First-principles data

AlCu$_3$ (Pmmn, no. 59), Al-rich by 0.2 at.%, lattice parameter a smaller than b / RPBE + dilute-defect thermodynamics (remark: the same calculation in r2SCAN missed its lab check on diffusion in compounds) / effective activation energy at 300 °C of diffusion by the Al vacancy, formation plus migration (along a) 2.31 eV / effective activation energy at 300 °C of diffusion by the Cu vacancy, formation plus migration (along a) 1.55 eV / effective activation energy at 300 °C of diffusion by the Cu antisite-vacancy pair, formation plus migration (along a) 2.71 eV / effective activation energy at 300 °C of diffusion by the Cu interstitial, formation plus migration (along a) 2.97 eV
NiAl$_3$ (Pnma, no. 62), Al excess of 0.2 at.% / PBEsol + dilute-defect thermodynamics (remark: the same calculation in r2SCAN missed its lab check on diffusion in compounds) / effective activation energy at 300 °C of diffusion by the Al vacancy, formation plus migration (along c) 2.28 eV / effective activation energy at 300 °C of diffusion by the Al interstitial, formation plus migration (along c) 2.38 eV / effective activation energy at 300 °C of diffusion by the Ni interstitial, formation plus migration (along c) 3.56 eV